Formula & Case & Theory & Remark & Electric quadrupole coupling constant C_Q of the ²H nucleus [MHz] & Asymmetry parameter of the nuclear quadrupole interaction \\
\hline
a-InGaZnO$_4$ & H atom (neighbours In at 1.75 Å (which has 4 O), Zn at 1.99 Å (3 O); nearest O at 2.54 and 2.60 Å) at an O vacancy holding one H (charge -1; as H on metal; the missing O was bonded to 3 In and 1 Zn; nearest metals Zn at 1.6 Å, In at 2.0 Å, In at 2.3 Å, In at 2.5 Å and Ga at 3.6 Å) & r2SCAN meta-GGA & such values missed their lab check, which had only other elements; a learned potential made the glass; metals trap two of the electrons, and in HSE06 such forms are almost never as stable as charge +1 & 0.053 & 0.17 \\